| Compound | Symmetry | System | Functional | Total spin moment for q = +1 [Bohr magnetons] | Total spin moment for q = 0 [Bohr magnetons] |
|---|---|---|---|---|---|
| monoclinic hafnium(IV) oxide | P21/c | lutetium-lithium pair (Lu_Hf–Li_i) | DFT-HSE06 | 1 | 0 |